Q: What does r2SCAN give for Ti3V2Al [Cmmm] (remark: doubtful: the cell and its end members may not have kept one structure)?
A: The alloy formation enthalpy from the Cmmm parent compounds V5Al and Ti5Al is 64.44 meV atom⁻¹.